Simulation summary

amorphous SiO2 with 4.1 OH per nm², reaction O-[C3H9Si]* + HfCp2Me2 → O-Hf(C5H5)2Me* + [C3H9Si]Me (HfCp2Me2 = bis(cyclopentadienyl)dimethylhafnium) at a full inhibitor layer of (dimethylamino)trimethylsilane (bound by SiMe3(NMe2) + H* → SiC3H9* + C2H7N; 2.8 per nm²), 1.45 nm² cell, gas at 10 Pa / transition-state theory on r2SCAN+rVV10 (remark: not checked against measurements; a higher saddle may lie on the way; from a constrained structure, not a true saddle; one patch of a glass that a learned potential made; the slab has a lower form; with estimated vibrations) / log10 of the net rate per site in s⁻¹, ignoring competing reactions (150 °C) -31.5 / log10 of the net rate per site in s⁻¹, ignoring competing reactions (250 °C) -25.8 / log10 of the net rate per site in s⁻¹, ignoring competing reactions (350 °C) -22.0
amorphous InGaZnO4, Zn atom (bonded to 5 O; 3.82 Å from the defect) at an O vacancy holding one H (charge +1; as H on metal; the missing O was bonded to 3 In and 1 Ga; nearest metals In at 1.9 Å, In at 2.1 Å, Ga at 2.4 Å, In at 2.4 Å and Ga at 3.3 Å) / LAK on r2SCAN geometries (remark: such values missed their lab check; a learned potential made the glass; includes a lasting rearrangement of the glass) / quadrupole coupling C_Q of ⁶⁷Zn -13.6 MHz
one In atom on a perfect, vacancy-free 1T-HfSe$_{2}$ ML sheet (freestanding) / HSE06+rVV10 on r2SCAN+rVV10 geometries (remark: the same calculation in r2SCAN+rVV10 missed its lab check; may not be converged) / energy relative to the free atom (at the transition state for passing through) 2.44 eV
gaseous TaF5(OMe2), name: (dimethyl ether)pentafluorotantalum / ωB97M-V//ωB97X-D3(BJ) / O 2p share of the orbital emptied by vertical ionization 62 % / H 1s share of the orbital emptied by vertical ionization 21 % / C 2p share of the orbital emptied by vertical ionization 11 % / root-mean-square radius of the orbital emptied by vertical ionization 1.5 Å
adsorbate-free Ru(0001), Ru atom (bonded to 10 C) of intact adsorbed Ru(EtCp)2, areal coverage of 0.99 per square nanometer / RPBE ΔSCF on r2SCAN+rVV10 geometries (remark: its lab check passed, but had no case like this; at best metastable, as a reacted form is lower; a charge-transfer final state, so the main line may lie higher; less sure for a transition metal in a compound) / core-level Ru 3d5/2 binding energy (from the Fermi level, calibrated to one measured line) 280.33 eV / core-level Ru 3d5/2 binding-energy shift (relative to the substrate's own line) 0.33 eV
gas-phase oxidative addition of Si₂H₆ to PtCl₂(CO) to form Pt(SiH₃)₂Cl₂(CO) / ωB97X-D3(BJ) (remark: a species has a lower, rearranged form) / Hirshfeld charge on the Pt in the product 0.33 e
hexagonal gallium nitride, Li on the Ga site, N↑ − N↓ equivalent to 2 μB at q = 0 and 1 μB at q = -1 / DD-r2SCAN / transition level above valence band (0/-1) 0.88 eV / transition level below conduction band (0/-1) 2.81 eV [experiment: GaN (P63mc): defect level above the valence band = 0.75 eV (for Li, acceptor, approximate, from broad PL band assuming conduction band to acceptor recombination, photoluminescence), defect level above the valence band = 0.75 eV (for Li, acceptor)]
adsorbate-free Mo(110), surface Mo atom (bonded to 10 Mo, and to 2 C of the adsorbate; 0.1 Å above the adsorbate-free surface's top heavy atom) beside intact adsorbed C2H4, areal coverage of 0.89 per square nanometer / RPBE ΔSCF on r2SCAN+rVV10 geometries (remark: at best metastable, as a reacted form is lower) / core-level Mo 3d5/2 binding energy (from the Fermi level, calibrated to one measured line) 227.80 eV / core-level Mo 3d5/2 binding-energy shift (relative to the substrate's own line) -0.09 eV